DFT-PBEsol gives a neutral Si vacancy (site 3 of 3) in a sheet of Si3H (32-atom cell) (remark: doubtful) a net spin moment of the cell of 0.204 μB and a largest spin moment on one atom of 0.013 μB.
DFT-r2SCAN predicts that the Bi_Zn defect (next to 4 S) in ordered ZnS0.6Se0.4 (I-4m2) (1 in every 25 substituted) has a net spin moment of the cell of 1 μB and a largest spin moment on one atom of 0.217 μB.
DFT-PBEsol predicts that the Au_Pt defect in Cs2PtC2 (P-3m1) (1 in every 6 substituted) (remark: doubtful: the moment doesn't fit the electron count, so bands are partly filled on this k-mesh) has a net spin moment of the cell of 0.778 μB and a largest spin moment on one atom of 0.023 μB.
DFT-PBEsol gives the N_O defect (site 1 of 2) in HfZrGe2O8 (I-4) (1 in every 16 substituted) a net spin moment of the cell of 1 μB.
r2SCAN+D3(BJ)-ATM gives the Mo_V defect in sulvanite (Cu3VS4) (1 in every 4 substituted) a net spin moment of the cell of 1 μB and a largest spin moment on one atom of 0.437 μB.
DFT-PBEsol gives the v_Na⁰ defect in NaReO4 (C2/c) (24-atom supercell) (remark: doubtful: it relaxed to a cell whose proportions differ from the given one's by over 8%) a net spin moment of the cell of 0.999 μB and a largest spin moment on one atom of 0.066 μB.
DFT (LDA) gives C substituting for N in AgNO2 (Imm2) (1 in 8) (remark: doubtful: the moment doesn't fit the electron count, so bands are partly filled on this k-mesh) a net spin moment of the cell of 0.855 μB and a largest spin moment on one atom of 0.193 μB.
r2SCAN+rVV10 predicts that the v_Sc⁰ defect (site 1 of 2) in ordered Sc0.8Al0.2N (C2/m) (30-atom supercell) (remark: doubtful: the moment doesn't fit the electron count, so bands are partly filled on this k-mesh) has a net spin moment of the cell of 1.853 μB and a largest spin moment on one atom of 0.220 μB.
vdW-DF-cx predicts that the Bi_Si defect in YScSi2O7 (C2) (1 in every 6 substituted) has a net spin moment of the cell of 1 μB and a largest spin moment on one atom of 0.332 μB.
DFT-PBEsol predicts that the Bi_Ti defect (site 1 of 2) in ordered Zr0.25Ti0.75O2 (Cmmm) (1 in every 6 substituted) (remark: doubtful) has a net spin moment of the cell of 0.495 μB and a largest spin moment on one atom of 0.096 μB.
DFT-PBE gives N substituting for O in MgZnO2 (R-3m) (1 in 14) a net spin moment of the cell of 1 μB and a largest spin moment on one atom of 0.391 μB.
DFT-PBEsol gives the v_Zn⁰ defect (site 5 of 6) in Zn3S2Se (Cm) (36-atom supercell) (remark: doubtful: the moment doesn't fit the electron count, so bands are partly filled on this k-mesh) a net spin moment of the cell of 0.697 μB and a largest spin moment on one atom of 0.063 μB.
MS2 gives the v_As⁰ defect (site 1 of 5) in ordered AlP0.375As0.625 (Cm) (32-atom supercell) (remark: doubtful) a net spin moment of the cell of 0.111 μB and a largest spin moment on one atom of 0.029 μB.
DFT (LDA) gives the Li_i⁰ defect in Ag2HfWS6 (R3) (30-atom supercell) (remark: doubtful) a net spin moment of the cell of 0.001 μB and a largest spin moment on one atom of 0.000 μB.
r2SCAN+rVV10 predicts that the Mo_Te⁰ defect in 2H-MoTe2 (P63/mmc) (biaxial ε∥ = +1% on (0001), 24 atoms/cell) (remark: doubtful) has a net spin moment of the cell of 0.222 μB and a largest spin moment on one atom of 0.183 μB.
LAK gives N substituting for O (site 1 of 3) in Ti3SnO8 (Immm) (12.5% N) a net spin moment of the cell of 1 μB and a largest spin moment on one atom of 0.610 μB.
BLYP predicts that the v_Ba⁰ defect in Ba2SrWO6 (R-3) (30-atom supercell) has a net spin moment of the cell of 1.993 μB and a largest spin moment on one atom of 0.549 μB.
DFT-r2SCAN gives Sn substituting for Ta in Li2TaNbO6 (R3) (1 in 4) a net spin moment of the cell of 1 μB and a largest spin moment on one atom of 0.199 μB.
PBEsol0 predicts that a neutral Sb-on-Ga antisite (next to 2 As and 2 Sb) in Ga3As2Sb (Cm) (30-atom cell) has a net spin moment of the cell of 0.000 μB and a largest spin moment on one atom of 0.000 μB.
RPBE predicts that the Ge_Sb defect in Al3As2Sb (P3m1) (1 in every 4 substituted) (remark: doubtful) has a net spin moment of the cell of 0.376 μB and a largest spin moment on one atom of 0.081 μB.
DFT-PBE gives the S_Cl defect in rocksalt AgCl (x_S = 12.5%) (remark: doubtful: the moment doesn't fit the electron count, so bands are partly filled on this k-mesh) a net spin moment of the cell of 0.825 μB and a largest spin moment on one atom of 0.147 μB.
r2SCAN+D3(BJ) predicts that the H_O defect in alpha-quartz GeO2 (1 in every 18 substituted) has a net spin moment of the cell of 1 μB and a largest spin moment on one atom of 0.116 μB.
PBE+D3(BJ) gives the v_P⁰ defect in AsPS3 (P21/c) (40-atom supercell) a net spin moment of the cell of 1 μB and a largest spin moment on one atom of 0.284 μB.
DFT-PBEsol predicts that a neutral Al vacancy (site 2 of 2) in PbAl2SnO6 (R3) (40-atom cell) has a net spin moment of the cell of 0.926 μB and a largest spin moment on one atom of 0.074 μB.
HSE06+D3(BJ) predicts that the F_O defect in a sheet of CdH2O2 (1 in every 14 substituted) (remark: doubtful) has a net spin moment of the cell of 0.500 μB and a largest spin moment on one atom of 0.011 μB.
revPBE predicts that the Hf_Y defect in YAlO3 (R32) (1 in every 8 substituted) has a net spin moment of the cell of 1 μB and a largest spin moment on one atom of 0.375 μB.
DFT (LDA) predicts that a neutral In vacancy (site 1 of 2) in In2GaAlP4 (I-4) (32-atom cell) (remark: doubtful) has a net spin moment of the cell of 0.174 μB and a largest spin moment on one atom of 0.041 μB.
DFT-HSE06 predicts that the neutral vanadium self-interstitial in ZrVSe4 (Pc) (24-atom supercell) has a net spin moment of the cell of 9.031 μB and a largest spin moment on one atom of 1.874 μB.
DFT-PBE gives the B_C defect (site 4 of 4) in Si2C3 (I-4m2) (1 in every 30 substituted) (remark: doubtful) a net spin moment of the cell of 0.450 μB and a largest spin moment on one atom of 0.060 μB.
DFT-PBEsol gives a neutral N interstitial in SnGe3Si2N8 (Pm) (28-atom cell) a net spin moment of the cell of 1 μB and a largest spin moment on one atom of 0.233 μB.
DFT-PBE gives the Ti_Bi defect in LuBi2O4Cl (P4/mmm) (x_Ti = 12.5%) a net spin moment of the cell of 0.999 μB and a largest spin moment on one atom of 0.472 μB.
DFT (LDA) predicts that a neutral Br vacancy in SbOBr (P4/nmm) (24-atom cell) (remark: doubtful) has a net spin moment of the cell of 0.070 μB and a largest spin moment on one atom of 0.004 μB.